First-principles data

Sr3Zn4 (Immm) by DFT-r2SCAN -> density ρ 4.332 g/cm^3, mean NN distance 2.897 Å, length of lattice vector a 4.399 Å, b-axis lattice constant 4.562 Å, c-axis lattice parameter 20.04 Å, avg. 1NN shell distance (Zn site) 2.618 Å
tetragonal Na₂CdO₂ (I4/mmm) by DFT-r2SCAN -> density ρ 4.153 g/cm^3, mean NN distance 2.116 Å, length of lattice vector a 3.370 Å, c-axis lattice parameter 13.41 Å, ⟨d_NN⟩ (Na site, 5-fold coordination) 2.400 Å
cubic MgLu₃O (Pm3̄m) by DFT-r2SCAN -> density ρ 9.136 g/cm^3, mean NN distance 2.536 Å, length of lattice vector a 4.684 Å, ⟨d_NN⟩ (Lu site, 2-fold coordination) 2.342 Å
orthorhombic Li₄Mg₂Cd₂Bi₃Sb (Fmm2) by DFT-r2SCAN -> density ρ 5.604 g/cm^3, mean NN distance 2.906 Å, length of lattice vector a 9.587 Å, b-axis lattice constant 9.591 Å, c-axis lattice parameter 13.53 Å, mean nearest-neighbour (NN) distance of bismuth for a coordination number of 8 2.945 Å